First-principles data

1. Fe4Mn (space group R-3m), Zn substituting for Mn, 1 in 7: PBEsol lattice parameter along the a axis 3.938 Å, unit cell dimension c 12.08 Å, doped-site bond distance d_avg, averaged over the 8 nearest neighbours 2.465 Å, change in cell volume per atom 0.510 %
2. BBaLiO3 (space group P2_1/c), Zn substituting for B, 1 in 8: HSE06 lattice parameter along the a axis 6.576 Å, lattice parameter b 7.176 Å, unit cell dimension c 7.496 Å, doped-site bond distance d_avg, averaged over the 3 nearest neighbours 1.794 Å, change in cell volume per atom 2.780 %